Computed values

- trigonal Cd₃ZnSe₄ in #156, [112̄0]–[11̄00] shear strain: +4.5%: DFT-PBEsol harmonic average of the effective mass of holes over crystal directions 0.137 m₀
- hexagonal Nb₅Si₃ in #193, under 4 GPa: DFT-PBE change in cell volume -2.040 %
- Ta2NbVO10 in Pm, +0.75% uniaxial strain along [001]: SevenNet-l3i5 (machine-learned potential) energy relative to the unstrained structure 0.458 meV atom⁻¹, applied uniaxial stress (σ > 0 for tension) 1.405 GPa
- TiGeO4 in Cmmm: SevenNet-0 (machine-learned potential) lowest zone-center optical phonon frequency (negative if imaginary) 113.2 cm⁻¹
- Nb3MoO8 in C222, -1.5% uniaxial strain along [001]: DFT-PBE calculated energy band gap 0.00 eV
- L12 Fe₃Al in #221: EAM (force field) lowest zone-center optical phonon frequency (negative if imaginary) 153.0 cm⁻¹
- hexagonal ZrN in #194, (0001) biaxial strain, ε∥ = +3%, ε⊥ = 0: DFT (LDA) (remark: without LO-TO splitting) maximum zone-center phonon frequency (no LO-TO splitting) 629 cm⁻¹
- orthorhombic ScInAlN₃ in #44: DFT-PBEsol CBM effective mass 0.52 m₀